Calculated properties

With r2SCAN meta-GGA, we obtain for the (310) surface of TlAsO2 (Cc) a surface energy of 0.16 J/m2. Calculations on Ho4AlSe2(011) surface (Cmcm) with r²SCAN+rVV10 yield a surface energy of 1.04 J/m2. With r2SCAN meta-GGA, we obtain for Sr2ZnTeO6(20-1) surface (C2/m) (remark: perhaps lowered by a distortion) a surface energy of 1.12 J/m2. With r2SCAN meta-GGA, we obtain for Y3Ni2Zn9(010) surface (Immm) (spin-restricted) a surface energy of 1.29 J/m2. Calculations on GdFeO3-type YVO3(001) surface with r²SCAN+rVV10 yield a surface energy of 1.87 J/m2. With r2SCAN meta-GGA, we obtain for Ag3PSe4(110) surface (Pmn21) a surface energy of 0.21 J/m2. With r2SCAN meta-GGA, we obtain for the (111) surface of Cs2LiBiF6 (Fm-3m) a surface energy of 0.23 J/m2. Calculations on Pr3Rh2Sn2(001) surface (Pbcm) with r2SCAN meta-GGA yield a surface energy of 1.09 J/m2. With r²SCAN+D4, we obtain for PtC8S4F12(011) surface (P21/c) a surface energy of 0.07 J/m2. With r²SCAN+rVV10, we obtain for the (010) surface of Sr3SnS4 (Cmmm) a surface energy of 0.50 J/m2. Calculations on the (11-20) surface of BI3 (P63/m) with r²SCAN+rVV10 yield a surface energy of 0.14 J/m2. Calculations on ScCoNiSn(331) surface (F-43m) with r2SCAN meta-GGA yield a surface energy of 1.73 J/m2. Calculations on Mg2AgIn8(112) surface (P4/mmm) with r2SCAN meta-GGA yield a surface energy of 0.44 J/m2. Calculations on YCoNi(121) surface (Imma) with r2SCAN meta-GGA yield a surface energy of 1.60 J/m2. Calculations on Zr5S2(111) surface (C2/c) with r2SCAN meta-GGA yield a surface energy of 1.54 J/m2. Calculations on the (11-1) surface of Y2O2(O2) (C2/m) with DFT (PBEsol) yield a surface energy of 0.92 J/m2.